DFT results

According to DFT (LDA), Cd3Hg2S2Te3 [Cm] (-3% biaxial strain in the (001) plane) has a strain energy per atom of 8.681 meV/atom and an average of the two in-plane principal stresses (tension taken as positive) of -1.601 GPa.
At the DFT-PBE level, PtSiTi [Pnma] (-2.4% biaxial strain in the (100) plane) shows a strain energy per atom of 19.38 meV/atom and an average of the two in-plane principal stresses (tension taken as positive) of -8.781 GPa.
According to PET-MAD-S 1.6 (machine-learned potential), cubic perovskite strontium zirconium oxide (at 6 GPa) (remark: without LO-TO splitting) has a highest phonon wavenumber at q = 0 (without LO–TO splitting) of 609 1/cm.
According to DFT-r2SCAN, Ge2PdRu [Pmn2_1] (+0.75% biaxial strain in the (100) plane) has a computed band gap E_g of 0.00 eV.